DFT results

crystal & system & theory & remark & result \\
\hline
low-density a-InGaZnO4 (ρ = 5.24 g/cm³) & O atom (bonded to 1 Ga and 2 Zn at 1.82 to 1.99 Å), undefected host, quenched structure no. 5 & r²SCAN with semicore states & such values missed their lab check; a learned potential made the glass & quadrupole coupling C_Q of ¹⁷O 4.59 MHz \\
bare α-Al2O3(0001) & surface Al atom (bonded to 3 O, and to I of the adsorbate; 0.4 Å above the adsorbate-free surface's top heavy atom; one of 3 alike) beside reacted HfI4 (split into HfI3 (on Al and O) and I (on Al)), coverage 0.73 per nm² & PBEsol ΔSCF on r²SCAN+rVV10 geometries & its lab check passed, but had no case like this; other products may be lower & core-level Al 2p3/2 binding-energy shift (relative to the substrate's own line) 0.42 eV \\
β-Si3N4(0001) with 6.0 NH2 and 6.0 NH per nm², after adsorbing 2.7 HCl per nm² & reaction HCl(g) → HCl(surface, split or whole), 1.50 nm² cell & HSE06//r²SCAN+rVV10 & not checked against measurements & mean reaction energy (from zero up to this coverage) -1.02 eV; mean reaction energy (from 1.3 per nm² up to this coverage) -1.14 eV \\
gaseous PtCl2(CO)2 & name: dicarbonyldichloroplatinum & binary-encounter-Bethe (BEB) theory on Hartree-Fock orbitals with an ωB97M-V threshold & not checked against measurements; Hartree-Fock's electronic state may differ from DFT's & total electron-impact ionization cross section at 12 eV 0.383 Å²; total electron-impact ionization cross section at 15 eV 1.96 Å²; total electron-impact ionization cross section at 20 eV 5.02 Å²; total electron-impact ionization cross section at 30 eV 9.97 Å²; total electron-impact ionization cross section at 50 eV 14.5 Å²; total electron-impact ionization cross section at 70 eV 15.7 Å² \\
amorphous HfO2 surface with an OH density of 6.7 nm⁻² & reaction O-H* + AlMe3 → O-AlMe2* + CH4 (AlMe3 = trimethylaluminium), 1.19 nm² supercell & optB88-vdW//r²SCAN+rVV10 & not checked against measurements; one patch of a glass that a learned potential made & reaction energy (from the separated reactants to the adsorbed products) -3.32 eV; reaction energy (from the separated reactants to the separated products) -3.06 eV; desorption energy of the gaseous product 0.26 eV \\
Si(CH3)(OC(CF3)(CHC(CF3)(O)))* → SiOC(CF3)(CHC(CF3)(O))* + CH3* on Ru(0001) & - & rev-vdW-DF2 & - & C-Si distance in the transition state (breaking bond) 2.58 Å; magnitude of the transition state's imaginary frequency (rigid slab) 207 cm-1; net Bader charge on the adsorbate in the transition state -0.49 e; zero-point correction to the forward barrier -0.04 eV \\
adlayer of CH3O on Si-terminated TiSi2(111) in the C54 phase & surface cell area 1.36 nm² & rev-vdW-DF2 & not checked against measurements; the surface itself rearranges; lies above a mixture of thinner and denser layers in rev-vdW-DF2 & mean formation energy per adsorbate (4.4 per nm², against CH4(g), H2O(g) and H2(g)) 0.03 eV \\
cyclo[CCHCHCHCH] adsorbed on Ni/Si-terminated NiSi(111) precovered with 13.0 Si per nm² & surface cell area 1.16 nm² & RPBE//rev-vdW-DF2 & the same calculation in rev-vdW-DF2 missed its lab check on clean surfaces & formation energy (against CH4(g) and H2(g)) 6.92 eV; change in adsorption energy from the clean surface (positive if weaker) 0.32 eV \\